DFT results

RuSb4 in P-1 was studied in PET-OMAD-S (machine-learned potential), where its atomic volume equals 25 Å3/atom.